r2SCAN run on SrCu2O3 (Pmmn), -0.8% biaxial strain in the (010) plane finished: electronic density of states near the Fermi level (within about 0.4 eV) = 0.294 states/eV per atom
LDA run on VPd₃ intermetallic (Pm3̄m, #221), moments at tetrahedral angles finished: electronic density of states near the Fermi level (within about 0.4 eV) = 1.245 states/eV per atom, largest single-site spin moment (m_max) = 1.078 μB, energy with respect to the calculation started from parallel spins = 78.59 meV per V atom